DFT results

| crystal | symmetry | system | method | remark | surface energy [J/m²] |
|---|---|---|---|---|---|
| CsLaIr4Si4 | P4/nmm | (001) surface | DFT (r2SCAN) | - | 0.35 |
| trilithium nitride (Li3N) | #176 | (10-11)-oriented surface | DFT (r2SCAN) | - | 0.64 |
| Sb7Te | #12 | (1 0 0)-oriented surface | r2SCAN+rVV10 | - | 0.38 |
| Rb2HgCd2Te4 | #72 | (1 2 3)-oriented surface | r2SCAN+rVV10 | - | 0.30 |
| InAlF4 | Pnma | (010) surface | DFT (r2SCAN) | - | 0.14 |
| barium aluminum tantalate (Ba2AlTaO6) | #225 | (1 1 0)-oriented surface | DFT (r2SCAN) | - | 1.24 |
| TaNb2O6 | #14 | (0 0 1)-oriented surface | DFT (r2SCAN) | perhaps lowered by a distortion | 1.22 |
| YAu2 | #139 | (1 1 0)-oriented surface | DFT (r2SCAN) | - | 1.00 |